First-principles data

formula	space group	system	theory	minimum optical phonon frequency ω_min at the Γ point (imaginary modes negative) [cm⁻¹]
IrGe2	C2/m	-	MACE-MPA-0 (machine-learned potential)	67.27
C₁₄H₁₀N₂	P2₁/c, No. 14	pressurized to 2 GPa	rVV10	66.62
Cu₄GeTe₅	R3̄m, No. 166	-	PET-OMat-S (machine-learned potential)	-38.35
Ag-Ti compound AgTi₄	R3̄m, No. 166	-	MACE-MPA-0 (machine-learned potential)	43.99
Ta2Pt	I4/mcm	-	PET-OMat-S (machine-learned potential)	73.00
AsBi₂Ga₅Sb₂	I4̄m2, No. 119	-	PET-OMat-S (machine-learned potential)	34.75
C₅H₁₁NO₂	P2₁/c, No. 14	pressurized to 4 GPa	MACE-MPA-0+D3(BJ) (machine-learned potential)	36.97
Ba-Mg-Zn compound Ba₄Mg₃Zn	P4/mmm, No. 123	-	HSE06	38.87